compound	symmetry	system	theory	remark	result
alpha-TeO2	P41212	interstitial Cl	DD-RSH-CAM	this charge state isn't settled	closest chlorine–oxygen distance, charge state +3 1.62 Å
P replacing one Si atom near the interface of the Si$_{2}$N$_{2}$O/Si(001) stack after H addition	-	in the silicon, 3.5 Å away from interface 1	HISS	one site in one model; includes a wider rearrangement of the stack; not checked against measurements	binding energy of H relative to a free H atom (positive if bound), charge state 0 before and after binding 3.53 eV
SiO2 on Si(001) under 1.5% biaxial compression	-	O atom (bonded to 2 Si at 1.60 to 1.62 Å with an angle of 146°; 3.3 Å from the defect's centre; 4.3 Å into the amorphous SiO2 from the other interface) at interstitial H (charge -1; 5.1 Å into the amorphous SiO2 from the interface) in a stack	HSE06 ΔSCF	atoms' shifts narrowly missed their lab check; one small model of the interface	O 1s core-level shift relative to the same atom in the defect-free structure -0.85 eV
dissociation of adsorbed N$_{2}$H$_{4}$ into 2 adsorbed NH$_{2}$ on Ir(111) at a F precoverage of 7.8 nm⁻²	-	periodic surface cell of 1.03 square nanometres	harmonic transition-state theory on rev-vdW-DF2	this method missed its lab check on clean surfaces' barriers	log10(k$_{f}$/s⁻¹) at 200 °C 6.8; log10(k$_{f}$/s⁻¹) at 300 °C 8.0; log10(k$_{f}$/s⁻¹) at 400 °C 9.0; log10 of the reverse rate constant in s⁻¹ at 300 °C, per site at unit coverages 6.6
($\bar{1}$11) facet of monoclinic HfO$_{2}$ hydroxylated to 2.3 terminal and 2.3 bridging OH sites per nm²	-	band of the Hf-O stretch of OH bonded to two Hf (mixed with the Hf-F stretch of F bonded to Hf and W; the higher in wavenumber of 2 such; one mode per cell) at the reacting site after the step O-H* + WF6 → O-WF5* + HF, slab model with a cell area of 1.3 nm²	rev-vdW-DF2	not checked against measurements; other bonds also changed, which the equation doesn't show; the product may have lower forms; less sure, as it couples to atoms that were held	IR intensity per cell with the field normal to the surface 2.9 km/mol
SiH$_{2}$Cl$_{2}$* dissociation to SiH$_{2}$Cl* + Cl* on the (100) face of Ni-terminated δ-Ni$_{2}$Si, axes chosen so that b < a < c, carrying 13.4 Si per nm²	-	periodic surface cell of 1.05 square nanometres	r2SCAN+rVV10//rev-vdW-DF2	the same calculation in rev-vdW-DF2 missed its lab check on clean surfaces' barriers; the surface itself rearranges	activation barrier relative to the adsorbed reactant 0.34 eV; E$_{a}$,rev (from separately adsorbed products) 2.20 eV; energy of the activated complex relative to the reactant in the gas phase -0.10 eV
initially bare Si(100), with buckled dimers (p(2×2)), then modified (added Br: 10.2 per nm²)	-	recoil ejection of Br from the surface, kick along the outward normal to the Br atom, which has 1 Br-Si bond to the surface and is outermost, 1.18 nm² cell at 0 K	HSE06 on r2SCAN geometries	the same calculation in r2SCAN missed its lab check on differences between elements' cohesive energies	E$_{removal}$ (neutral Br to infinite separation, unrelaxed) 3.47 eV
amorphous In-Ga-Zn oxide (In:Ga:Zn = 4:1:1)	-	nearest metal to an H on metal at an O vacancy holding one H (charge +1)	LAK ΔSCF on r2SCAN geometries	not checked against measurements; a learned potential made the glass; without the cell's charged background, about 0.2 eV higher per unit of positive charge; some sites include a lasting rearrangement of the glass	mean In 3d core-level binding-energy shift over 14 In sites (relative to the In mean in the defect-free film) 0.19 eV; minimum In 3d core-level shift (CLS) across 14 In sites, referenced to the mean In binding energy in the defect-free film -0.09 eV; In 3d core-level binding energy shift relative to the In average in the defect-free film (maximum over 14 sites where the atom is In) 0.54 eV; In 3d core-level shift (CLS) from the mean In 3d binding energy of the defect-free film, averaged over the 6 sites with 4 O and 1 H nearest neighbours 0.18 eV; In 3d core-level shift (CLS) from the mean In 3d binding energy of the defect-free film, averaged over the 8 sites with 5 O and 1 H nearest neighbours 0.20 eV
cubic Sc$_{2}$O$_{3}$	Ia$\bar{3}$, #206	defect pair of an O monovacancy and Sc-site Mg (V$_{O}$–Mg$_{Sc}$), charge-state-specific ground-state geometry	r²SCAN	not checked against measurements	relaxation volume at charge -1, Fermi level at the top of the valence band -0.7 Å3; charge-state -1 relaxation volume, Fermi level pinned to the conduction band edge -2.0 Å3; min. slope of formation energy vs. (001) biaxial tensile strain across orientational variants of the defect, q = -1, E$_{F}$ = VBM 2 meV/%; maximum dE_f/dε over defect orientations for biaxial tensile strain in the (001) plane, q = -1, E$_{F}$ at the VBM 20 meV/%; strain derivative of the defect formation energy for uniaxial stress along [110] (tensile strain positive), charge state -1, E$_{F}$ at the VBM, minimum over defect orientations -3 meV/%; max ∂E$_{form}$/∂ε for [110] uniaxial stress, tension positive, maximum taken over orientations, charge state q = -1, ε$_{F}$ = VBM 14 meV/%
a-GaZnO (Ga:Zn = 5:1)	-	O atom (neighbours Ga at 1.88 Å (which has 4 O), Ga at 1.94 Å (3 O), Ga at 1.94 Å (5 O), Zn at 2.47 Å (5 O); 2.66 Å from the defect) at interstitial H (charge -1; as H on metal; nearest metals Ga at 1.5 Å, Zn at 2.1 Å, Ga at 2.5 Å, Ga at 2.8 Å and Ga at 2.9 Å)	HSE06 on r2SCAN geometries	such values missed their lab check; a learned potential made the glass; usually not the lowest form at this charge	oxygen-17 quadrupolar coupling C_Q 3.97 MHz; asymmetry parameter η of the electric field gradient tensor 0.29
rutile SnO$_{2}$	-	defect pair of Sn-site Zn and O-site F (Zn$_{Sn}$–F$_{O}$), charge-state-specific ground-state geometry	HSE	not checked against measurements	ΔE^f (q = -1, E$_{F}$ = E$_{v}$, hydrostatic, ΔV/V$_{0}$ = -1.5%) 36 meV; ΔE^f (q = -1, E$_{F}$ = E$_{v}$, hydrostatic, ΔV/V$_{0}$ = +1.5%) -44 meV; formation enthalpy change of the defect in charge state -1 with -2% equibiaxial strain in the (001) plane, Fermi energy at the valence-band edge 72 meV; formation enthalpy change of the defect in charge state -1 with +2% equibiaxial strain in the (001) plane, Fermi energy at the valence-band edge -118 meV; change in defect formation energy at -1% strain under uniaxial stress along [100], charge state -1, Fermi level at the VBM 10 meV; change in defect formation energy at +1% strain under uniaxial stress along [100], charge state -1, Fermi level at the VBM -9 meV
amorphous Ga$_{2}$O$_{3}$	-	Ga atom (neighbours O at 1.85, 1.88, 1.96, 2.01 and 2.17 Å; nearest metal Ga at 3.03 Å; 1.77 Å from the defect) at an O vacancy (charge +2; the missing O was bonded to 3 Ga; nearest metals Ga at 1.8 Å, Ga at 2.5 Å, Ga at 2.5 Å, Ga at 2.5 Å and Ga at 3.1 Å)	r2SCAN ΔSCF	not checked against measurements; a learned potential made the glass; includes a lasting rearrangement of the glass; without the cell's charged background, about 0.2 eV higher per unit of positive charge	Ga 2p XPS binding energy shift vs. the mean over Ga atoms in the defect-free film 0.72 eV
amorphous In-Ga oxide (In:Ga = 2:1)	-	O atom (bonded to 2 In and 1 Ga; to 3 In and 1 Ga without the defect; 3.79 Å from the defect) at an O vacancy holding one H (charge +1; as H on metal; the missing O was bonded to 4 In; nearest metals In at 2.0 Å, In at 2.3 Å, In at 2.4 Å, In at 2.5 Å and In at 3.3 Å)	r²SCAN	not checked against measurements; a learned potential made the glass; includes a lasting rearrangement of the glass; without the cell's charged background, about 0.2 eV higher per unit of positive charge; with the core hole its sign may differ	O 1s XPS binding energy shift (initial-state approximation) referenced to the mean of all O sites in the defect-free film 0.18 eV; change in the atom's initial-state O 1s binding energy on introducing the defect -0.07 eV
V$_{2}$N	P$\bar{3}$1m, #162	vanadium-site Sb (Sb$_{V}$)	optB86b-vdW on r2SCAN geometries	not checked against measurements	Sb impurity formation energy, referenced to bulk Sb and bulk V 4.96 eV
a-InGaZnO (In:Ga:Zn = 2:3:1)	-	In atom (with a share of the trapped electrons; neighbours O at 2.15, 2.23, 2.23 and 2.38 Å; nearest metal Ga at 2.70 Å; 1.59 Å from the defect) at an O vacancy with one H 2.5 Å away (charge -1; as H on metal; the missing O was bonded to 2 In, 1 Ga and 1 Zn; the metals nearest to the vacant site are In at 1.6 Å, Ga at 1.7 Å, Zn at 2.3 Å, In at 2.6 Å and In at 3.5 Å)	r²SCAN	such values missed their lab check, which had only other elements; a learned potential made the glass; metals trap two of the electrons, and in HSE06 such forms are almost never as stable as charge +1	¹¹⁵In quadrupolar coupling constant C_Q -237 MHz; asymmetry parameter η of the electric field gradient tensor 0.67
gaseous TiCl2(OtBu)	-	name: (tert-butoxo)dichlorotitanium	G0W0@ωB97X-D3(BJ)//ωB97X-D3(BJ)	not checked against measurements	binding energy of occupied level 13 counted down from the HOMO, degenerate levels counted once 14.6 eV; binding energy of occupied level 14 counted down from the HOMO, degenerate levels counted once 16.0 eV; binding energy of occupied level 15 counted down from the HOMO, degenerate levels counted once 16.6 eV; binding energy of occupied level 16 counted down from the HOMO, degenerate levels counted once 19.1 eV; binding energy of occupied level 17 counted down from the HOMO, degenerate levels counted once 23.0 eV; binding energy of occupied level 18 counted down from the HOMO, degenerate levels counted once 24.0 eV
bulk InSb (F-43m) in which 3.12% of the indium sites are occupied by zinc (impurity density 4.5×10²⁰ cm⁻³)	-	periodic impurity array (q = 0), undoped r2SCAN+rVV10 latt. params., w/o SOC	r²SCAN	the same calculation in HSE06 missed its lab check	doping-induced increase in optical bandgap 0.403 eV; hole optical effective mass 0.378 mₑ; unscreened plasma energy ħω_p 1.28 eV
GaSb	F$\bar{4}$3m, #216	under (111)[$\bar{1}$$\bar{1}$2] shear, all other stress components relaxed	RPBE	-	true shear stress τ at γ = 1.4% 0.34 GPa; true shear stress τ at γ = 3.5% 0.86 GPa; true shear stress τ at γ = 7% 1.76 GPa; true shear stress τ at γ = 10.5% 2.68 GPa; true shear stress τ at γ = 14% 3.50 GPa; true shear stress τ at γ = 17.5% 4.22 GPa
AlN	P6$_{3}$mc, #186	interstitial Na at the ⟨a+c⟩ mixed TD, b = 1/3⟨11-23⟩, line direction [0001], slip plane (1$\bar{1}$00), lowest-energy core found, one defect every 10.0 Å along the line	HSE06 on r2SCAN geometries	the same calculation in r2SCAN missed its lab check in Si; the core shifts or is rebuilt, so it depends on the defects' spacing; may not be converged with the cell's size	dislocation binding energy for a Fermi level 1.35 eV above the valence band maximum, positive if attractive 3.77 eV; dislocation binding energy for a Fermi level 4.15 eV above the valence band maximum, positive if attractive 6.75 eV
MoP	P$\bar{6}$m2, #187	bound N–vacancy pair, with the vacancy on the Mo site,, N coordinated by 3 P and 1 Mo, vacancy formation energy included, N referenced to N$_{2}$ gas and removed Mo to elemental Mo	PBEsol on rescaled r2SCAN geometries	not checked against measurements	dissolution energy neglecting zero-point vibrations 3.64 eV; zero-point-corrected dissolution energy (zero-point term from r²SCAN) 3.66 eV
aqueous cleavage of the Si-N bond of Si(OSi(OH)3)(OH)2-NHSiH3 (a cluster model of nitride with silica on it) by HF with H3PO4	-	with 3 extra water molecules treated explicitly, 1 mol L⁻¹ preassembled etchant, via an associative pathway	ωB97M-V/SMD//B3LYP-D4	this method missed its lab check; ωB97M-V's Si-N barriers are far below those from measured etch rates	Δ‡G at 25 °C (greatest increase from the reactants or any preceding local minimum) 24.0 kJ mol⁻¹; log10 of the pseudo-first-order Eyring rate constant per bond in s⁻¹ at 25 °C and 1 mol/L preassociated etchant 8.6
P21/c monoclinic phase of HfO$_{2}$ with Mg dopants at 3.12% of cation sites and charge-neutralizing O vacancies at 1.56% of sites	-	on a (001) polar-phase template at +2% epitaxial strain, in its own energetically favored orientation, one Hf$_{31}$MgO$_{63}$ quasirandom configuration	r²SCAN	not checked against measurements	relative energy (polar Pca2_1 film = 0) -93.8 meV per formula unit
amorphous In-Ga oxide (In:Ga = 1:1)	-	O atom (bonded to 2 In and 1 Ga at 1.81 to 2.13 Å), defect-free, quenched sample 8	r2SCAN with semicore states	such values missed their lab check; a learned potential made the glass	oxygen-17 quadrupolar coupling C_Q 5.73 MHz
the reaction CCHCHCHC* → CHCHCHC* + C* on Al/Cu-terminated θ-CuAl2(101)	-	-	r2SCAN+rVV10//rev-vdW-DF2	not checked against measurements; the surface itself rearranges	reaction energy at infinite separation of the adsorbed species 0.72 eV
GaN(10$\bar{1}$0) with one NH$_{2}$ on each surface Ga atom and one H on each surface N atom	-	S atom (in SH; bonded to H, and to Ga of the surface; accepting 2 H bonds from N, donating an H bond to N) of the adsorbed product of the step NH2* + H2S → SH* + NH3, coverage 1.01 × 10¹⁴ cm⁻²	r2SCAN on r2SCAN+rVV10 geometries	the product may have lower forms	Bader charge on S in the ground state -0.63 e; Bader atomic charge q(S) in the core-hole final state, hole charge counted -0.37 e; screening electrons gained by the adsorbate with the core hole (Bader count, which overstates charge transfer) 0.41
Ge on Zr's site in amorphous Zr41Si11N48	-	mean over sites	PBEsol on r2SCAN geometries	not checked against measurements; a learned potential made the glass	energy of substitution with Ge and Zr chemical potentials taken from the bulk elements 4.08 eV
Si–N scission reaction between F⁻ and a water-solvated silicon nitride cluster (Si(OH)$_{3}$-NHSiH$_{3}$)	-	4 additional explicit water molecules, 1 M etchant, associative mechanism	PBE0-D3(BJ)/SMD//B3LYP-D4	this method missed its lab check; ωB97M-V's Si-N barriers are far below those from measured etch rates	Δ‡G at 25 °C (greatest increase from the reactants or any preceding local minimum) 54.4 kJ mol⁻¹; base-10 logarithm of the per-bond Eyring rate in s⁻¹ at 25 °C and an etchant concentration of 1 mol L⁻¹ 3.3
the reaction Ru(cymene)(chd)* + O* → Ru(chd)* + cyclo[C(CH(CH3)2)CHCHC(CH3)(O)CHCH]* on Ru(10-11)	-	chd: 1,3-cyclohexadiene, cymene: p-cymene	r2SCAN+rVV10//rev-vdW-DF2	the same calculation in rev-vdW-DF2 missed its lab check; the path may rise further; only an estimate, as no saddle converged	activation barrier with respect to the separately adsorbed reactants 1.72 eV
atomic H adsorbed on Al-terminated γ-TiAl(110) precovered with 10.2 CH3 per nm²	-	periodic surface cell of 1.37 square nanometres	RPBE//rev-vdW-DF2	the same calculation in rev-vdW-DF2 missed its lab check on clean surfaces; the surface itself rearranges; the layer rearranges into a lower form than its reference; may include a further rebuilding of the surface	formation energy referenced to gas-phase H$_{2}$ -0.57 eV; weakening of adsorption relative to the clean surface (positive if weaker) -0.16 eV
gas-phase ion-pair formation e⁻ + La(NMe2)2(OH) → La(NMe2)(OH)⁺ + NMe2⁻ + e⁻	-	-	CCSD(T)//ωB97X-D3(BJ)	not checked against measurements	0 K thermochemical threshold energy 7.59 eV
bare Cu(111)	-	C atom (bonded to 3 H and C; one of 2 alike) of intact adsorbed acetylacetone (enol), coverage 1.14 per nm²	RPBE ΔSCF on r2SCAN+rVV10 geometries	not checked against measurements	core-level C 1s binding-energy shift (relative to C bonded to 3 H and C in gaseous Hacac, a mean over 2 such atoms, after adding the adsorbate-free surface's work function) -1.38 eV
beta-Si$_{3}$N$_{4}$	P6$_{3}$/m, #176	defect pair of Si-site Mg and Si-site C (Mg$_{Si}$–C$_{Si}$), charge-state-specific ground-state geometry	r²SCAN	not checked against measurements	(-1/-2) CTL above the VBM 1.66 eV; d(E$_{T}$ − E$_{V}$)/dp, -1/-2 level 3 meV/GPa; pressure coefficient of the energy separation from the (-1/-2) level up to the CBM 12 meV/GPa